{"compound": "MgKAs", "space_group": "P63mc", "method": "DFT-PBEsol", "atomic volume [Å^3/atom]": 32.4}
{"compound": "PtPdSe3S", "space_group": "P21", "method": "rev-vdW-DF2", "atomic volume [Å^3/atom]": 21.7}
{"compound": "ordered KNaSi0.5Ge0.5As2", "space_group": "C2", "method": "DFT-PBE", "atomic volume [Å^3/atom]": 28.6}
{"compound": "In4GaSb2As3", "space_group": "Cm", "method": "DFT-PBEsol", "atomic volume [Å^3/atom]": 29.3}